DFT results

DFT-PBEsol run on orthorhombic GaAgAu₄ (space group No. 65) finished: ΔEf = -0.08 eV/atom
r2SCAN+D3(BJ) run on monoclinic C₁₈H₈O₄ (space group No. 14) finished: hole effective mass mh* harmonically averaged over directions = 5.506 m0
DFT-PBEsol run on tetragonal Al₅Mn₂Sc (space group No. 139) finished: lattice parameter along the a axis = 3.923 angstrom, cell parameter along the c axis = 15.46 angstrom, theoretical density = 4.045 g/cc, mean nearest-neighbor separation = 2.584 angstrom
vdW-DF3-opt2 run on tetragonal CoTe (space group No. 87) finished: electronic DOS in a window of about ±0.2 eV centered on the Fermi energy = 0.817 states/eV per atom
MS-B86bl run on tetragonal InNi₂Co (space group No. 123) finished: ΔEf = 0.01 eV/atom
DFT-r2SCAN run on rhombohedral InSc₂SbO₆ (space group No. 146) finished: ΔEf = -2.64 eV/atom
DFT-PBEsol run on rhombohedral Cd₄SnTe₅ (space group No. 160) finished: calculated band gap = 0.65 eV
MVS run on trigonal MoTa₂Se₄Te₂ (space group No. 156), ε_biax = +3% in the (0001) plane finished: calculated band gap = 0.00 eV
LAK run on orthorhombic BiSr₂CsO₅ (space group No. 71) finished: calculated band gap = 1.66 eV
r2SCAN+D3(BJ) run on MoReS4 (space group P21/m), at 4 GPa finished: average volume per atom = 17.0 Å^3/atom
DFT-r2SCAN run on L21 AlCu₂Ti, ε_biax = +1.2% in the (111) plane finished: electronic DOS in a window of about ±0.2 eV centered on the Fermi energy = 0.406 states/eV per atom, mean carrier speed at the Fermi energy = 5.237 10⁵ m/s, strain energy per atom = 3.669 meV/atom, average in-plane stress (σxx + σyy)/2 (tensile > 0) = 3.829 GPa
SevenNet-l3i5 (machine-learned potential) run on rhombohedral SnLiNaTeO₆ (space group No. 146) finished: single-crystal elastic constant C44 = 10.28 GPa, Poisson's ratio (Voigt–Reuss–Hill average) = 0.270, longitudinal wave speed cL in a polycrystal = 4.024 km s⁻¹, speed of sound (shear waves, polycrystal) = 2.258 km s⁻¹, Debye temperature from elastic constants = 317.4 K
r2SCAN+D3(BJ) run on triclinic C₁₄H₂₂CuN₄ (space group No. 2), 0.5 GPa finished: maximum local spin moment = 0.614 Bohr magnetons
DFT-PBEsol run on trigonal HfSrTeO₆ (space group No. 149) finished: single-crystal elastic constant C33 = 94.20 GPa, single-crystal elastic constant C44 = 38.87 GPa, Poisson's ratio (Voigt–Reuss–Hill average) = 0.298, longitudinal wave speed cL in a polycrystal = 4.991 km s⁻¹, speed of sound (shear waves, polycrystal) = 2.679 km s⁻¹, Debye temperature from elastic constants = 363.9 K
r2SCAN+D3(BJ) run on monoclinic C₅H₄N₂Se₂ (space group No. 11), 1 GPa finished: lattice parameter along the a axis = 6.611 angstrom, cell length b = 5.560 angstrom, cell parameter along the c axis = 8.160 angstrom, theoretical density = 2.846 g/cc, mean nearest-neighbor separation = 1.258 angstrom, minimum distance from Se to its nearest neighbors = 1.845 angstrom
DFT-r2SCAN run on post-perovskite MgSiO₃, 4.5 GPa finished: optical reflectivity at a wavelength of 589 nm = 7.542 %, RI at 589 nm = 1.757, absorption index k at 589 nm = 0.000, RI at 193 nm = 1.968, absorption index k at 193 nm = 0.031 [experimental value: MgSiO3 (enstatite) at ambient pressure: refractive index = 1.65 (approximate average index)]
DFT-r2SCAN run on orthorhombic ZnMgRu₂Cr (space group No. 59), ε_biax = +1.5% in the (100) plane finished: average volume per atom = 14.2 Å^3/atom
DFT-HSE06 run on trigonal In₂Pd₂AgAu (space group No. 156), ε_biax = +3% in the (0001) plane finished: calculated band gap = 0.00 eV
DFT-r2SCAN run on tetragonal Nb₅Si₃ (space group No. 140), uniaxial ε_[100] = +3%, ε⊥ = 0 finished: mean nearest-neighbor separation = 2.585 angstrom, minimum distance from Si to its nearest neighbors = 2.430 angstrom, distance from Si to its farthest first-shell neighbor = 2.971 angstrom
DFT-HSE06 run on trigonal Al₃PtNi₂ (space group No. 156), ε_biax = -1% in the (101̄0) plane finished: electronic DOS in a window of about ±0.2 eV centered on the Fermi energy = 0.333 states/eV per atom, strain energy per atom = 1.393 meV/atom, average in-plane stress (σxx + σyy)/2 (tensile > 0) = -2.196 GPa
HSE06+BSE run on hexagonal SrCsCO₃F (space group No. 187) finished: binding energy of the first direct exciton = 1.904 eV, refractive index at λ = 589 nm from the Bethe–Salpeter equation = 1.690
DFT-HSE06 run on TlMgSbBr6 (space group P312) finished: average volume per atom = 36.0 Å^3/atom
DFT-HSE06 run on PdS (space group P63/mmc) (remark: doubtful) finished: mean carrier speed at the Fermi energy = 4.833 10⁵ m/s
DD-r2SCANH run on rhombohedral Zr₆Ag₇F₃₁ (space group No. 148), uniaxial strain ε = -1% along [112̄0] finished: calculated band gap = 6.73 eV
r2SCAN+D3(BJ) run on trigonal Ga₂In₄Se₅S (space group No. 156), 8 GPa finished: average volume per atom = 23.2 Å^3/atom
DFT-r2SCAN run on tetragonal PbTi₅Si₂ (space group No. 140) finished: theoretical density = 6.184 g/cc, mean nearest-neighbor separation = 2.600 angstrom, lattice parameter along the a axis = 6.691 angstrom, cell parameter along the c axis = 12.06 angstrom, avg. NN distance at the Pb site (10 neighbors) = 2.872 angstrom
DFT-PBEsol run on Au8InSn2 (space group C2/m), -2.25% biaxial strain in the (001) plane finished: distance from Au to its farthest first-shell neighbor = 3.429 angstrom, εzz (z normal to the (001) plane) = 4.874 %
DFT (LDA) run on triclinic C₃₄H₅₄Te₂ (space group No. 2) finished: conduction-band effective mass = 1.57 m0
PET-OMAD-S (machine-learned potential) run on Pt3Cu4 (space group R3m) finished: average volume per atom = 13.2 Å^3/atom
r2SCAN+rVV10 run on triclinic Zr₂VTaSe₈ (space group No. 2) finished: electronic DOS in a window of about ±0.4 eV centered on the Fermi energy = 0.278 states/eV per atom, spin polarization around the Fermi energy = 62.84 %, maximum local spin moment = 1.849 Bohr magnetons
MACE-MPA-0 (machine-learned potential) run on rhombohedral Sn₅Cd₂S₇ (space group No. 160) (remark: without LO-TO splitting) finished: highest phonon wavenumber at q = 0 (without LO–TO splitting) = 272 cm-1
DFT-PBEsol run on hexagonal Sn₂Cr (space group No. 180), ε_biax = +1.5% in the (0001) plane finished: calculated band gap = 0.00 eV